BEEF-vdW run on InAg6Ni3Sb [Cm] (remark: doubtful: it includes the strain energy of another functional's geometry) finished: mixing enthalpy with respect to C2/m Ni3Ag6In2 and C2/m Ni3Ag6Sb2 = -0.355 meV atom⁻¹